| crystal | symmetry | system | functional | W–Sb nearest-neighbour bond length for charge +1 [angstrom] | W off-site displacement, q = +1 [angstrom] | W–Sb nearest-neighbour bond length for charge 0 [angstrom] | W off-site displacement, q = 0 [angstrom] | W–Sb nearest-neighbour bond length for charge -1 [angstrom] | W off-site displacement, q = -1 [angstrom] |
|---|---|---|---|---|---|---|---|---|---|
| GaAlSb2 | P-4m2, #115 | W substitutional on Al (WAl), chemically ordered alloy | DD-RSH-CAM | 2.66 | 0.05 | 2.68 | 0.11 | 2.61 | 0.02 |